{"compound": "trigonal Be2MgAs2", "space_group": "P-3m1, trigonal", "method": "PBEsol", "average volume per atom [Å^3/atom]": 15.7}
{"compound": "tetragonal ordered ZnS0.25Se0.75", "space_group": "I-42m, tetragonal", "method": "r²SCAN", "average volume per atom [Å^3/atom]": 21.9}